Simulation summary

[PBE0-D3(BJ)//ωB97X-D3(BJ)] gaseous TiH4, name: titanium tetrahydride (remark: not checked against measurements): vertical ionization energy = 11.07 eV, adiabatic ionization energy (the cation is rearranged) = 7.21 eV, vertical electron affinity = 1.32 eV, adiabatic electron affinity = 1.72 eV, anion vertical detachment energy = 1.91 eV
[rev-vdW-DF2//r2SCAN+rVV10] low-cristobalite SiO2(101) carrying 4.9 single silanol (≡Si–OH) sites per nm², etch step (*O)3SiBr + HF(g) + H2O(g) → (*O)2SiBrF + *OH + H2O(g) (HF breaking the Si-O back bond, with H2O as the proton's relay), cell area 1.63 nm² (remark: not checked against measurements): co-adsorption energy of both molecules before reaction (negative if bound) = -1.31 eV, reaction energy (from the separated reactants to the separated products) = 0.73 eV, reaction energy (from the separated reactants to the separated products, at the best site found) = -0.36 eV, reaction energy (from the separated reactants to the adsorbed products, before desorption) = 0.03 eV
[r²SCAN] wurtzite-structure AlN containing 8.33 at.% lithium and 8.33 at.% tantalum relative to total cations, σ = 0, monodomain, single SQS configuration, Al40Li4Ta4N48 (remark: not checked against measurements): elastic constant C11 = 339 GPa, elastic constant C12 = 133 GPa, elastic constant C13 = 106 GPa, elastic constant C33 = 247 GPa, elastic constant C44 = 107 GPa
[PBE0-D3(BJ)//ωB97X-D3(BJ)] gas-phase electron-impact dissociative ionization RuBr(CO)4 + e⁻ → CO⁺ + RuBr(CO)3 + 2e⁻ (remark: not checked against measurements): thermochemical threshold energy at 0 K = 15.16 eV
[PBEsol ΔSCF on r2SCAN+rVV10 geometries] NiAl(110) (clean surface), surface Ni atom (bonded to 6 Al and 4 Ni, and to I of the adsorbate; 0.1 Å below the adsorbate-free surface's top heavy atom; one of 2 alike) beside intact adsorbed SiH2I2, areal coverage of 1.08 per square nanometer (remark: its lab check passed, but had no case like this; partly dissociated, with a bond stretched by over 18%): core-level Ni 2p3/2 binding energy (from the Fermi level, calibrated to one measured line) = 852.64 eV, core-level Ni 2p3/2 binding-energy shift (relative to the substrate's own line) = -0.23 eV
[HSE06] monoclinic zirconium(IV) oxide (P21/c), nitrogen interstitial, charge -2, spin 1/2, about C1 symmetry, nucleus: O with 3 Zr at 2.04 to 2.15 Å, 2.51 Å from the atom with the most spin (remark: this charge is never the stable one): isotropic ¹⁷O hyperfine coupling a = -12.5 MHz, axial ¹⁷O hyperfine coupling b (A∥ = a + 2b) = -7.27 MHz, net spin on the atom (in its Voronoi cell) = 0.042 electrons, net s spin on the atom (in its PAW sphere) = 0.002 electrons, net p spin on the atom (in its PAW sphere) = 0.034 electrons
[DD-PBE0 on r2SCAN geometries] excess Ru atom in non-crystalline ZrO2, for q = 0, averaged over cells with only the lowest-energy site of each counted (remark: not checked against measurements; a learned potential made the glass): solution energy (against a free Ru atom) = -2.66 eV
[HISS] a Si vacancy near the interface of Si4O5N2 on Si(001), 1.8 Å into the Si from interface 2, at a site bonded to 4 Si (remark: one site in one model; includes a wider rearrangement of the stack; not converged with the cell's size; the same calculation in HSE06 missed its lab check): effective correlation energy U (charge +1) = 0.02 eV, effective correlation energy U (charge 0) = 1.02 eV, effective correlation energy U (charge -1) = 0.53 eV